ZrRu4Al3 (space group P4/mmm) by PBEsol → density of states N(E) averaged over approximately E$_F$ ± 0.2 eV 0.736 states/eV per atom, modulus of rigidity (Hill average) 99.75 GPa, aggregate Young's modulus Y (VRH) 258.6 GPa, elastic constant C$_{11}$ 349.5 GPa, elastic constant C$_{12}$ 128.7 GPa, elastic constant C$_{13}$ 151.9 GPa